We ran PBEsol on Si: silicon with 2 Si removed, in charge state +1, structure 81c871 and found that its energy relative to the starting structure is -1.25 eV.